According to r2SCAN+rVV10 with HSE06 band edges, cubic Au (111) deposited on orthorhombic BaSi2O5 (100) (remark: this method failed a lab check: a barrier's change between two metals on one substrate) has a ΦBn of 4.65 eV and a ΦBp of 2.03 eV. At the r2SCAN with HSE06 band edges level, BeTe (110) contacted by Mo (remark: this method failed a lab check: a barrier's change between two contacts on one III–V crystal; this method failed a lab check: a barrier's change between two nitrides or other such compounds on Si or Ge) shows a ΦBn of 1.45 eV and a ΦBp of 0.957 eV.